Task: estimate the r²SCAN result for manganese substituting for cobalt at the coincidence interface between Si-terminated CoSi₂(111) and N-terminated WC-type TaN(0001) (most stable site, solute coverage 1 atom per 0.86 nm², 7:12 coincidence cell, 10.9° rotation, TaN strained -2.2% and -2.2%) (remark: an idealized interface, with no sites tried inside the TaN; a lower structure may exist; the clean interface may be only metastable).
Answer: shortest Mn-Si distance from the solute 2.27 Å, shortest Mn-Co distance from the solute 2.68 Å, Bader charge of the Mn solute -0.02 e, Hirshfeld magnetic moment of the Mn solute 0.24 μB and Voronoi volume of the Mn solute 10.9 Å³